Computed values

Compound	Symmetry	Case	Functional	Remark	Result
Ge(100)-(2×1):H with one H per dimer atom	-	etch step (*Ge)2(*GeH)Ge• + SF4(g) → (*Ge)2(*GeH)GeF + SF3(g) (the dangling bond taking F from SF4), 1.28 nm² slab model	r2SCAN+rVV10	-	change in the cell's outward dipole (at the transition state, from the surface before the step) -0.44 e Å; Hirshfeld charge of the reacting Ge atom (at the transition state) 0.10 e; Hirshfeld charge of the reacting S atom (at the transition state) 0.41 e; Hirshfeld charge of the reacting F atom (at the transition state) -0.19 e
monoclinic HfO2	P21/c	La on Hf's site next to Lu on Hf's site, charge -1, spin 1/2, about C1 symmetry, nucleus: O with 1 Hf at 2.07 Å, 1 O at 2.13 Å, 1 Lu at 2.14 Å and 1 La at 2.30 Å, with the most spin	r2SCAN on HSE06 geometries	this charge is never the stable one	quadrupole coupling eQVzz/h of ¹⁷O -8.40 MHz; net spin on the atom (in its Voronoi cell) 0.496 electrons